Simulation summary

formula  space group  method  net magnetization [Bohr magnetons per atom]
Ta2W3GeSi9  I4mm  r2SCAN+rVV10  0.0